optB88-vdW//r2SCAN+rVV10 gives the reaction Mo(CO)6 → Mo(CO)5* + CO* on H-terminated Co(0001) with one H atom in every fcc hollow (in-plane cell area 0.84 nm²) (remark: not checked against measurements) an E(adsorbed products) − E(separated reactants) of -0.03 eV. r2SCAN+rVV10 predicts that bis(acetylacetonato)dioxomolybdenum adsorbed on a full inhibitor layer of butanethiol (bound by BuSH → C4H9S* + ½ H2; 5.6 per nm²), less one molecule per cell, on pristine TiN(100) (in-plane cell area 1.78 nm²) (remark: its electronic state is in doubt; the reference layer relaxed to a lower form) has a closest Mo···H contact, Mo of the molecule to H of an inhibitor of 3.16 Å, a height of the precursor Mo atom above the topmost heavy atom of the undisturbed layer of 1.7 Å and a net Bader charge on the adsorbed molecule of -0.04 e. rev-vdW-DF2//r2SCAN+rVV10 gives the reaction Hf(NO3)4 → Hf(NO3)3* + NO3* at a full inhibitor layer of (dimethylamino)trimethylsilane (bound by SiMe3(NMe2) + H* → SiC3H9* + C2H7N; 2.5 per nm²) on a-HfO2 with a surface OH coverage of 6.7 per nm² (in-plane cell area 1.19 nm²) (remark: not checked against measurements; one patch of a glass that a learned potential made; the top may be a constrained point on the way into the layer; the top of the way in, as none of the reaction's own was located) a TS energy relative to separated reactants of 0.22 eV and an E_TS(inhibited) − E_TS(uninhibited), each at its best site of 1.98 eV. transition-state theory on r2SCAN+rVV10 gives the reaction O-H* + MoO2Cl2 → O-MoO2Cl* + HCl at a full inhibitor layer of butylsilane (bound by SiH3(nBu) + H* → SiC4H11* + H2; 2.7 per nm²) on amorphous Al2O3 with 7.2 OH per nm² (1.11 nm² cell, gas at 10 Pa) (remark: not checked against measurements; one patch of a glass that a learned potential made; the slab has a lower form; with estimated vibrations) a common logarithm of the net per-site reaction rate in s⁻¹ at 250 °C, competition from other reactions ignored of 3.0, a common logarithm of the net per-site reaction rate in s⁻¹ at 400 °C, competition from other reactions ignored of 2.1 and a common logarithm of the net per-site reaction rate in s⁻¹ at 550 °C, competition from other reactions ignored of 1.6.